DFT results

amorphous Si2N2O surface with 1.7 NH2/nm², 3.4 OH/nm² and 3.4 NH/nm², etch step (*N)(*O)2Si(NH2) + H2O(g) → (*N)(*O)Si(NH2)(OH) + *OH (H2O breaking the Si-O back bond), at the Si that starts bonded to O at 1.63, O at 1.64, N at 1.71 and N at 1.72 Å, whose 1.63 Å bond breaks, 1.18 nm² cell; r²SCAN+rVV10 (remark: one patch of a glass that a learned potential made; one site of one small amorphous model; the surface is metastable, as it has a lower form); highest occupied level of the slab (before the step, relative to vacuum) -5.58 eV; lowest unoccupied level of the slab (before the step, relative to vacuum) -1.14 eV
non-crystalline In–Ga–Zn oxide with [In]:[Ga]:[Zn] = 1:3:2, O atom (neighbours Ga at 1.92 Å (which has 4 O), Ga at 1.97 Å (4 O), In at 2.18 Å (5 O); 2.51 Å from the defect) at an O vacancy (charge +2; the missing O was bonded to 1 In and 2 Ga; nearest metals Ga at 2.3 Å, In at 2.3 Å, Ga at 2.8 Å, Ga at 3.2 Å and Ga at 3.2 Å), 1 eV broadening, energy scale calibrated to ZnO's measured peak; r²SCAN with a full core hole (remark: such values missed their lab check; a learned potential made the glass); onset of the O K-edge absorption (where the cross-section reaches 0.25 Mb) 531.73 eV; centroid of the O K-edge absorption (over 528 to 548 eV) 538.59 eV; peak energy of the O K-edge absorption (1st of 5 peaks) 533.1 eV; peak energy of the O K-edge absorption (2nd of 5 peaks) 535.1 eV; peak energy of the O K-edge absorption (3rd of 5 peaks) 537.0 eV; peak energy of the O K-edge absorption (4th of 5 peaks) 540.1 eV